{"formula": "Co₃Cu", "sg": "P-6m2, No. 187", "case": "-1.6% biaxial strain in the (0001) plane", "xc": "PBEsol", "mean atomic volume [Å³ per atom]": 10.4}
{"formula": "Cu₈Pb", "sg": "I4/mmm, No. 139", "xc": "SCAN+rVV10", "remark": "doubtful: it includes the strain energy of another functional's geometry", "formation energy from the elements [eV atom⁻¹]": 0.13}
{"formula": "BaO₆SnTiZr", "sg": "P4mm, No. 99", "xc": "r2SCAN", "hole conductivity effective mass (directional harmonic mean) [m_e]": 0.738}
{"formula": "ordered Sn₀.₂Ge₀.₈Se", "sg": "Immm, No. 71", "xc": "r2SCAN", "mean atomic volume [Å³ per atom]": 23.2}
{"formula": "In₄Te₄Zr", "sg": "P-1, No. 2", "case": "-1% uniaxial strain along [001]", "xc": "PBEsol", "a [Å]": 4.210, "unit-cell parameter b [Å]": 7.294, "lattice parameter c [Å]": 9.493, "ρ_calc [g/cm³]": 6.558, "average nearest-neighbor distance [Å]": 2.984, "shortest In–neighbor distance in the first coordination shell [Å]": 3.080}
{"formula": "FeMg₂O₆Ru", "sg": "R3, No. 146", "case": "R3 order with 54% unlike pairs", "xc": "HSE06", "remark": "doubtful", "computed band gap E_g [eV]": 2.23}
{"formula": "Cd₃Pb₂Se₃Te₂", "sg": "R3m, No. 160", "xc": "SevenNet-0 (machine-learned potential)", "remark": "without LO-TO splitting", "maximum zone-center phonon frequency (no LO-TO splitting) [1/cm]": 162}
{"formula": "Br₂FLa", "sg": "R3m, No. 160", "xc": "vdW-DF-cx", "computed band gap E_g [eV]": 3.51}
{"formula": "CdMg₃P₃Rb", "sg": "Pmm2, No. 25", "xc": "mBEEF", "m_e* [m_e]": 0.42}
{"formula": "TaMnIr2", "sg": "Pmmm", "case": "at 6 GPa", "xc": "PET-OMat-S (machine-learned potential)", "remark": "not the ground state", "mean atomic volume [Å³ per atom]": 14.3}
{"formula": "AlNTi₃", "sg": "Pm-3m, No. 221", "case": "-1.5% biaxial strain in the (111) plane", "xc": "PET-OMAD-S (machine-learned potential)", "mean atomic volume [Å³ per atom]": 13.4}
{"formula": "BaCoO₂", "sg": "Cmme, No. 67", "case": "+0.75% biaxial strain in the (010) plane", "xc": "PBEsol", "DOS near E_F (about ±0.4 eV) [states/eV per atom]": 0.812, "maximum site-projected spin moment [μ_B]": 2.014, "E_strained − E_unstrained [meV per atom]": 0.846, "average in-plane stress (tensile positive) [GPa]": 1.503}